Calculated properties

amorphous HfO2 with 6.7 OH per nm², (dimethylamino)dimethyl(3,3,3-trifluoropropyl)silane adsorbed, 1.19 nm² cell, gas at 10 Pa by transition-state theory on ωB97M-V//r2SCAN+rVV10 (remark: not checked against measurements; one patch of a glass that a learned potential made) -> log10(θ) at adsorption-desorption equilibrium for the intact molecule, 250 °C, reactions ignored -2.7
amorphous SiO2 with 4.1 OH per nm², reaction C8H11O2Si* + H2O → C8H12O3Si + H* at a full inhibitor layer of trimethoxy(phenyl)silane (bound by SiPh(OMe)3 + H* → SiC8H11O2* + CH4O; 2.1 per nm²), 1.45 nm² cell, gas at 10 Pa by transition-state theory on rev-vdW-DF2//r2SCAN+rVV10 (remark: r2SCAN+rVV10 missed its lab check on layers' densities and losses; a higher saddle may lie on the way; one patch of a glass that a learned potential made; the slab has a lower form) -> Arrhenius activation energy of the reaction from the adsorbed state at 250 °C 1.51 eV, log10 of the forward rate constant from the adsorbed state (s⁻¹) at 250 °C -2.5, log kb (base 10, backward reaction, s⁻¹) at 250 °C 2.8, log10 of the reactive sticking coefficient at 250 °C -13.5
bare Ru(10-10), MoO2Cl2 adsorbed on a full inhibitor layer of aniline (bound by aniline → C6H6N* + ½ H2; 3.3 per nm²), 0.92 nm² cell by transition-state theory on r2SCAN+rVV10 (remark: not checked against measurements; r2SCAN+rVV10's magnetism here may be an artefact; the inhibitors move aside, over an unknown barrier; with estimated vibrations) -> Arrhenius activation energy Ea,des for desorption of the intact molecule, T = 400 °C 0.99 eV, log10(A_des / s⁻¹) for molecular desorption at 400 °C 17.4, 250 °C rate constant for desorption as the intact molecule, as log10(k/s⁻¹) 7.8, 400 °C rate constant for desorption as the intact molecule, as log10(k/s⁻¹) 9.9, 550 °C rate constant for desorption as the intact molecule, as log10(k/s⁻¹) 11.3
bare TiN(100), reaction C2H3O2* + H2 → AcOH + H* at a full inhibitor layer of acetic acid (bound by AcOH → C2H3O2* + ½ H2; 5.6 per nm²), 1.78 nm² cell by optB88-vdW//r2SCAN+rVV10 (remark: r2SCAN+rVV10 missed its lab check on layers' densities and losses) -> reaction energy to the adsorbed products, relative to the separated reactants 1.09 eV, net reaction energy with reactants and products at infinite separation 2.93 eV, desorption energy of the gaseous by-product 1.84 eV
Cu (111), bare, (benzene)(1,3-cyclohexadiene)ruthenium adsorbed on a full inhibitor layer of aniline (bound by aniline → C6H6N* + ½ H2; 5.4 per nm²), less one molecule per cell,, 1.48 nm² cell by transition-state theory on optB88-vdW//r2SCAN+rVV10 (remark: not checked against measurements; with estimated vibrations) -> Arrhenius activation energy Ea,des for desorption of the intact molecule, T = 250 °C 0.72 eV, 150 °C rate constant for desorption as the intact molecule, as log10(k/s⁻¹) 9.3, 250 °C rate constant for desorption as the intact molecule, as log10(k/s⁻¹) 11.0, 350 °C rate constant for desorption as the intact molecule, as log10(k/s⁻¹) 12.1
bare W(110), reaction Hf(MeCp)2Me2 → Hf(MeCp)Me2* + MeCp* (Hf(MeCp)2Me2 = dimethylbis(methylcyclopentadienyl)hafnium) at a full inhibitor layer of butanethiol (bound by BuSH → C4H9S* + ½ H2; 6.1 per nm²), less one molecule per cell,, 1.48 nm² cell, gas at 10 Pa by transition-state theory on rev-vdW-DF2//r2SCAN+rVV10 (remark: not checked against measurements; from a constrained structure, not a true saddle; the final products' energy is unknown; the inhibitors move aside, over an unknown barrier; the reference layer relaxed to a lower form; with estimated vibrations) -> log10(net TOF / s⁻¹) at 150 °C, without competing reactions -73.3, log10(net TOF / s⁻¹) at 250 °C, without competing reactions -59.9, log10(net TOF / s⁻¹) at 350 °C, without competing reactions -50.8